Within PET-OMAD-S (machine-learned potential), a (001)-oriented surface of germanium (Ge) (13.0 Å slab, dangling bonds saturated with H) is found to have a γ (relative to bulk and molecular H2) of 0.543 J m⁻². the 4H-carborundum (10-10) surface (5.4 Å slab, dangling bonds saturated with H) was studied in LDA (remark: doubtful: it includes the strain energy of another functional's geometry), where its γ (relative to bulk and molecular H2) equals -0.306 J m⁻². Within LDA, the 2H-Si0.5Ge0.5 (11-20) surface (5.9 Å slab, dangling bonds saturated with H) (remark: doubtful: it includes the strain energy of another functional's geometry) is found to have a γ (relative to bulk and molecular H2) of 0.111 J m⁻². The (110) surface of SnGe [F-43m] (6.6 Å film, hydrogen-capped) was studied in SevenNet-0 (machine-learned potential), where its γ (relative to bulk and molecular H2) equals 0.209 J m⁻². The (110) surface of diamond cubic Si [Fd-3m] (9.6 Å film, hydrogen-capped) was studied in rSCAN, where its γ (relative to bulk and molecular H2) equals 0.116 J m⁻². A (111)-oriented surface of cubic diamond (carbon) (10.3 Å slab, dangling bonds saturated with H) was studied in LDA (remark: doubtful: it includes the strain energy of another functional's geometry), where its γ (relative to bulk and molecular H2) equals -1.061 J m⁻².